Cu2SbSe4 [P-42m, #111] by r²SCAN => mean energy of the filled selenium 4p states measured from the Fermi level -2.98 eV
Ba2Sn2Sb2As [C2/m, #12] by r2SCAN+rVV10 => mean energy of the filled arsenic 4p states measured from the Fermi level -1.79 eV
La2AgBi4 [P-4m2, #115] by r2SCAN+rVV10 => mean energy of the filled bismuth 6s states measured from the Fermi level -10.55 eV, occupation n_6p per Bi atom 3.4, mean energy of the filled bismuth 6p states measured from the Fermi level -2.02 eV
In2TiTa2Se6 [C2/m, #12] by r2SCAN+rVV10 => mean energy of the filled tantalum 5d states measured from the Fermi level -3.02 eV, occupation n_4p per Se atom 4.5, mean energy of the filled selenium 4p states measured from the Fermi level -3.62 eV
PtIn10Se10 [Pbam, #55] by r2SCAN+rVV10 => mean energy of the filled selenium 4p states measured from the Fermi level -2.47 eV
La7SbP5 [Cmcm] by r2SCAN+rVV10 => mean energy of the filled antimony 5p states measured from the Fermi level -2.43 eV, occupation n_3p per P atom 3.8, mean energy of the filled phosphorus 3p states measured from the Fermi level -2.43 eV
InTi4Se8 [R-3m, #166] by r2SCAN+rVV10 => mean energy of the filled selenium 4p states measured from the Fermi level -3.46 eV
La3TiAs5 [P63/mcm] by r²SCAN => mean energy of the filled arsenic 4s states measured from the Fermi level -10.43 eV, occupation n_4p per As atom 3.6, mean energy of the filled arsenic 4p states measured from the Fermi level -2.45 eV
CsPdNpTe3 [P21/m, #11] by r2SCAN+rVV10 => mean energy of the filled neptunium 5f states measured from the Fermi level -1.01 eV, occupation n_5s per Te atom 1.7, mean energy of the filled tellurium 5s states measured from the Fermi level -10.86 eV, occupation n_5p per Te atom 4.4, mean energy of the filled tellurium 5p states measured from the Fermi level -2.35 eV
NiSnSe4 [C2/m, #12] by r2SCAN+rVV10 => mean energy of the filled selenium 4p states measured from the Fermi level -3.29 eV
Y6Ge3TeSe2 [C2/m, #12] by r2SCAN+rVV10 => mean energy of the filled tellurium 5s states measured from the Fermi level -11.99 eV, occupation n_5p per Te atom 4.5, mean energy of the filled tellurium 5p states measured from the Fermi level -3.63 eV, occupation n_4p per Se atom 4.7, mean energy of the filled selenium 4p states measured from the Fermi level -3.93 eV
U4Ru7As6 [Im-3m, #229] by r²SCAN => mean energy of the filled arsenic 4s states measured from the Fermi level -11.97 eV, occupation n_4p per As atom 3.3, mean energy of the filled arsenic 4p states measured from the Fermi level -4.33 eV
Ba2AgPuS5 [Cmc21, #36] by r2SCAN+rVV10 => mean energy of the filled plutonium 5f states measured from the Fermi level -1.32 eV, occupation n_3p per S atom 4.9, mean energy of the filled sulfur 3p states measured from the Fermi level -1.89 eV
Cu2Sb2Se5 [C2/m, #12] by r2SCAN+rVV10 => mean energy of the filled selenium 4p states measured from the Fermi level -2.92 eV
Cs3Am2Cl8 [P-1] by r2SCAN+rVV10 => mean energy of the filled chlorine 3p states measured from the Fermi level -3.86 eV
CsNiScS3 [P21/m] by r2SCAN+rVV10 => mean energy of the filled sulfur 3p states measured from the Fermi level -2.77 eV